- Au₂Ga₂S₃Se in C2, No. 5: HSE06 mean distance from the Au site to its 4 nearest neighbours 2.633 Å
- Au2Al2SSe3 in C2: r2SCAN mean distance from the Au site to its 4 nearest neighbours 2.700 Å
- Au2Al2S3Se in C2: r2SCAN mean distance from the Au site to its 4 nearest neighbours 2.669 Å
- AuCdI3 in C2/m: rVV10 mean distance from the Au site to its 4 nearest neighbours 2.810 Å
- magnesium gold indium selenide Mg₂AuInSe₄ in Cm, No. 8: HSE06 mean distance from the Au site to its 4 nearest neighbours 2.695 Å
- AuGaSTe in Cc: PBEsol mean distance from the Au site to its 4 nearest neighbours 2.868 Å
- Au₂Ga₂P₂SbAs in P2, No. 3: r2SCAN mean distance from the Au site to its 4 nearest neighbours 2.521 Å
- gold gallium iodide AuGaI₄ in I4̄, No. 82: r2SCAN (remark: doubtful) mean distance from the Au site to its 4 nearest neighbours 2.794 Å